Simulation summary

Formula; Symmetry; Theory; Result
trigonal Ca2MgAg3; P-3m1; DFT-r2SCAN; "field gradient Vzz (Mg) -0.19 ×10²¹ V/m²; field gradient's asymmetry (Mg) 0.00; quadrupole coupling size (Mg) 0.899 MHz; highest NQR line (Mg) 0.270 MHz"
tetragonal LaFe4Ge6; I-42m; DFT-r2SCAN; "field gradient Vzz (La) 11.7 ×10²¹ V/m²; field gradient's asymmetry (La) 0.16; quadrupole coupling size (La) 58.2 MHz; highest NQR line (La) 12.4 MHz; field gradient Vzz (Fe) -4.54 ×10²¹ V/m²; field gradient's asymmetry (Fe) 0.57"
tetragonal AgCd2GaSe4; I-42m; r2SCAN+rVV10; "field gradient Vzz (Ag) 5.50 ×10²¹ V/m²; field gradient's asymmetry (Ag) 0.00; field gradient Vzz (Cd) -0.186 ×10²¹ V/m²; field gradient's asymmetry (Cd) 0.00; field gradient Vzz (Ga) 0.187 ×10²¹ V/m²; field gradient's asymmetry (Ga) 0.00"
monoclinic BaNbO2(AsO4); P21/c; DFT-r2SCAN; "field gradient Vzz (Ba) -10.2 ×10²¹ V/m²; field gradient's asymmetry (Ba) 0.28; quadrupole coupling size (Ba) 58.3 MHz; highest NQR line (Ba) 29.5 MHz; field gradient Vzz (Nb) -14.1 ×10²¹ V/m²; field gradient's asymmetry (Nb) 0.45"
orthorhombic K2AgH3; Cmce; DFT-r2SCAN; "field gradient Vzz (Ag) 5.50 ×10²¹ V/m²; field gradient's asymmetry (Ag) 0.83"
triclinic Pd13Sb2; P-1; DFT-r2SCAN; "field gradient Vzz (Sb) 2.63 ×10²¹ V/m²; field gradient's asymmetry (Sb) 0.12; quadrupole coupling size (Sb) 34.5 MHz; highest NQR line (Sb) 10.3 MHz"
rhombohedral K2CaHgCl6; R3; r2SCAN+rVV10; "field gradient Vzz (Ca) 0.62 ×10²¹ V/m²; field gradient's asymmetry (Ca) 0.00; quadrupole coupling size (Ca) 0.614 MHz; highest NQR line (Ca) 0.132 MHz"
rhombohedral Ni3AuBi8; R-3; DFT-r2SCAN; "field gradient Vzz (Ni) -1.88 ×10²¹ V/m²; field gradient's asymmetry (Ni) 0.19; quadrupole coupling size (Ni) 7.38 MHz; highest NQR line (Ni) 3.71 MHz"
monoclinic Mg2HfTaN4; P2/m; DFT-r2SCAN; "field gradient Vzz (Hf) 1.83 ×10²¹ V/m²; field gradient's asymmetry (Hf) 0.14; quadrupole coupling size (Hf) 149 MHz; highest NQR line (Hf) 31.9 MHz; field gradient Vzz (Ta) 5.25 ×10²¹ V/m²; field gradient's asymmetry (Ta) 0.69"
monoclinic Pd5Bi2Sb2; C2/m; DFT-r2SCAN; "field gradient Vzz (Bi) -16.2 ×10²¹ V/m²; field gradient's asymmetry (Bi) 0.01; quadrupole coupling size (Bi) 166 MHz; highest NQR line (Bi) 27.6 MHz; field gradient Vzz (Sb) -8.01 ×10²¹ V/m²; field gradient's asymmetry (Sb) 0.79"
rhombohedral Rb2Pb(SeO3)2; R-3m; DFT-r2SCAN; "field gradient Vzz (Se) -33.4 ×10²¹ V/m²; field gradient's asymmetry (Se) 0.00; field gradient Vzz (O) 13.4 ×10²¹ V/m²; field gradient's asymmetry (O) 0.03; quadrupole coupling size (O) 8.27 MHz; highest NQR line (O) 2.48 MHz"
monoclinic K2Sc2ZrS6; C2/m; r2SCAN+rVV10; "field gradient Vzz (K) -2.27 ×10²¹ V/m²; field gradient's asymmetry (K) 0.02; quadrupole coupling size (K) 3.32 MHz; highest NQR line (K) 1.66 MHz; field gradient Vzz (Sc) 0.139 ×10²¹ V/m²; field gradient's asymmetry (Sc) 0.60"
tetragonal Ti4Fe5Al; P4/mmm; DFT-r2SCAN; "field gradient Vzz (Al) -1.24 ×10²¹ V/m²; field gradient's asymmetry (Al) 0.00; quadrupole coupling size (Al) 4.41 MHz; highest NQR line (Al) 1.32 MHz"
MoPt2-type VPt2; Immm; DFT-r2SCAN; "field gradient Vzz (V) 3.01 ×10²¹ V/m²; field gradient's asymmetry (V) 0.53; quadrupole coupling size (V) 3.79 MHz; highest NQR line (V) 0.787 MHz"
monoclinic Sc3ZrIn; C2/m; DFT-r2SCAN; "field gradient Vzz (Zr) -7.78 ×10²¹ V/m²; field gradient's asymmetry (Zr) 0.27; quadrupole coupling size (Zr) 33.1 MHz; highest NQR line (Zr) 9.79 MHz; field gradient Vzz (In) 9.96 ×10²¹ V/m²; field gradient's asymmetry (In) 0.48"
tetragonal Ba2Rh3PtSn4; P-4m2; DFT-r2SCAN; "field gradient Vzz (Ba) -1.50 ×10²¹ V/m²; field gradient's asymmetry (Ba) 0.44; quadrupole coupling size (Ba) 8.55 MHz; highest NQR line (Ba) 4.41 MHz"
NaTlB2Cl8; R-3; r2SCAN+rVV10; "field gradient Vzz (B) -0.145 ×10²¹ V/m²; field gradient's asymmetry (B) 0.00; quadrupole coupling size (B) 0.142 MHz; highest NQR line (B) 0.071 MHz"
K2Tl2IrO6; C2/m; DFT-r2SCAN; "field gradient Vzz (K) -3.22 ×10²¹ V/m²; field gradient's asymmetry (K) 0.29; quadrupole coupling size (K) 4.70 MHz; highest NQR line (K) 2.38 MHz; field gradient Vzz (Tl) 23.5 ×10²¹ V/m²; field gradient's asymmetry (Tl) 0.01"
BaMnSe3; P21/m; r2SCAN+rVV10; "field gradient Vzz (Ba) 4.79 ×10²¹ V/m²; field gradient's asymmetry (Ba) 0.89; quadrupole coupling size (Ba) 27.3 MHz; highest NQR line (Ba) 15.4 MHz; field gradient Vzz (Mn) -1.05 ×10²¹ V/m²; field gradient's asymmetry (Mn) 0.16"
tetragonal La2ScIr4Si3; P-4m2; DFT-r2SCAN; "field gradient Vzz (La) 8.08 ×10²¹ V/m²; field gradient's asymmetry (La) 0.93; quadrupole coupling size (La) 40.2 MHz; highest NQR line (La) 7.82 MHz; field gradient Vzz (Sc) 2.34 ×10²¹ V/m²; field gradient's asymmetry (Sc) 0.00"
CaY2Cu2Al7; R-3m; DFT-r2SCAN; "field gradient Vzz (Cu) -0.77 ×10²¹ V/m²; field gradient's asymmetry (Cu) 0.00; quadrupole coupling size (Cu) 4.12 MHz; highest NQR line (Cu) 2.06 MHz"
monoclinic Na3DyY2S6; C2/m; DFT-r2SCAN; "field gradient Vzz (Y) 1.49 ×10²¹ V/m²; field gradient's asymmetry (Y) 0.01"
ZrRhCu2; I4/mmm; DFT-r2SCAN; "field gradient Vzz (Zr) 1.92 ×10²¹ V/m²; field gradient's asymmetry (Zr) 0.00; quadrupole coupling size (Zr) 8.17 MHz; highest NQR line (Zr) 2.45 MHz; field gradient Vzz (Rh) -15.3 ×10²¹ V/m²; field gradient's asymmetry (Rh) 0.00"
trigonal Ba3Hf2TiO9; P-3m1; DFT-r2SCAN; "field gradient Vzz (Hf) -0.77 ×10²¹ V/m²; field gradient's asymmetry (Hf) 0.00; quadrupole coupling size (Hf) 62.8 MHz; highest NQR line (Hf) 13.5 MHz; field gradient Vzz (Ti) 0.20 ×10²¹ V/m²; field gradient's asymmetry (Ti) 0.00"